r2SCAN+D3(BJ) gives a Ga-for-Ta substitution (GaTa) in TaS2 (tantalum disulphide) in R-3m (sublattice concentration 1/8) a substitution energy of 2.1 eV. GGA-PBEsol gives a Co-for-Ir substitution (CoIr) (site 1 of 2) in CrRuIr6 in P4/mmm (sublattice concentration 1/24) a substitution energy of 0.4 eV. r²SCAN gives an In-for-Pb substitution (InPb) (site 4 of 4) in Pb4Sn3Se2Te5 in Cm (sublattice concentration 1/12) a substitution energy of 0.5 eV. r²SCAN gives a P-for-Te substitution (PTe) in GaBiTe2 in R-3m (sublattice concentration 1/14) (remark: doubtful) a substitution energy of 0.6 eV. GGA-PBEsol gives a Pd-for-Al substitution (PdAl) in wurtzite aluminium nitride in P63mc (sublattice concentration 1/36) a substitution energy of 7.1 eV. r2SCAN-L predicts that a Bi-for-Y substitution (BiY) in Y2HfN3 in I4/mmm (sublattice concentration 1/10) (remark: doubtful: it includes the strain energy of another functional's geometry) has a substitution energy of 6.1 eV. GGA-PBEsol gives a Ti-for-Y substitution (TiY) in ThSi2-type yttrium disilicide in I41/amd (sublattice concentration 1/10) a substitution energy of 1.8 eV. r2SCAN+rVV10 predicts that an Al-for-Fe substitution (AlFe) (site 3 of 3) in MnFe2Pt2Ni in P4/mmm (sublattice concentration 1/16) (remark: not the ground state; doubtful: it includes the strain energy of another functional's geometry) has a substitution energy of -1.5 eV. PET-OMAD-S (machine-learned potential) predicts that a P-for-Ge substitution (PGe) (next to 1 Ge and 3 Si) in SnGeSi4 in P3m1 (sublattice concentration 1/6) has a substitution energy of 0.4 eV. r²SCAN predicts that Ga substituting for Al in MgZr6Al in P4/mmm (1 in 4) has a substitution energy of -0.1 eV. MACE-MPA-0+D3(BJ) (machine-learned potential) predicts that As substituting for S (site 4 of 4) in W2VReS8 in Pmm2 (1 in 16) has a substitution energy of 1.1 eV. GGA-PBEsol gives Zn substituting for Mg in Mg2WRh3 in P4/mmm (1 in 8) a substitution energy of -0.1 eV. GGA-PBEsol gives a Zn-for-Ga substitution (ZnGa) (next to 4 As) in Ga5As4Sb in I-4 (sublattice concentration 1/20) (remark: doubtful) a substitution energy of 0.5 eV. HSE gives a Pt-for-vanadium substitution (Pt(V)) in Cu3Au-type VIr3 (sublattice concentration 1/8) a substitution energy of 3.0 eV. GGA-PBEsol predicts that a Na-for-Sr substitution (NaSr) in SrAg2S2 in P-3m1 (sublattice concentration 1/9) has a substitution energy of 2.9 eV. optB88-vdW gives an In-for-Sn substitution (InSn) (site 1 of 3) in Sn3PtS5Te3 in Cm (sublattice concentration 1/6) (remark: doubtful: it includes the strain energy of another functional's geometry) a substitution energy of -0.2 eV.